| crystal | symmetry | method | atomic volume [Å³/atom] |
|---|---|---|---|
| AlIr₅O₂₄V₆ | Imm2 | HSE | 12.1 |